r²SCAN predicts that SrCaSn4O10 [P1] has an effective mass of electrons of 0.32 m_0. rVV10 predicts that C5FeSe5 [C2/c] has an effective mass of electrons of 2.78 m_0. HSE06 predicts that tetragonal BaMoO₄ (+3% strain applied along the [100] axis) (remark: doubtful) has an effective mass of electrons of 2.12 m_0. PBEsol predicts that Ga₂GeS₅ [Cmcm, no. 63] has an effective mass of electrons of 0.58 m_0. HSE06+D3 predicts that ZrS₃ [P2₁/m, no. 11] (sheared by +4.5% between the [001] and [010] axes) has an effective mass of electrons of 0.69 m_0. LDA predicts that CaSn2Te3 [P-3m1] (-1% biaxial strain in the (0001) plane) has an effective mass of electrons of 0.15 m_0. r²SCAN predicts that Sn₃MgO₄ [Amm2, no. 38] has an effective mass of electrons of 0.32 m_0. Experiment gives unstrained TiO2 (anatase, I41/amd) an electron mass of 1 m_e (smallest effective mass, slightly oxygen-deficient). r²SCAN predicts that anatase TiO₂ (sheared by +0.75% between the [001] and [110] axes) has an effective mass of electrons of 0.63 m_0.